DFT results

formula & case & functional & remark & result \\
\hline
amorphous HfO$_2$ with 6.7 OH per 100 Å² of surface & reaction triazole → C2H2N3* + H* (by N-H scission; triazole = 1,2,4-triazole), supercell area 1.19 nm², p$_{gas}$ = 10 Pa & transition-state theory on HSE06-D3(BJ)//r2SCAN+rVV10 & r2SCAN+rVV10 missed its lab check on sticking probabilities; one patch of a glass that a learned potential made; with estimated vibrations & log10 of the rate constant of the reaction from the adsorbed state in s⁻¹ (250 °C) 9.6 \\
(100) facet of HfF$_4$ & reaction Hf(OCH3)3* + F* + Si(CH3)3(OCH3)(g) → Hf(OCH3)4* + SiF(CH3)3(g) at a top Hf atom (originally bonded to 6 F), 1.52 nm² surface cell & RPBE//r2SCAN+rVV10 & not checked against measurements; a state may be metastable & reaction energy of the ligand's uptake 0.25 eV \\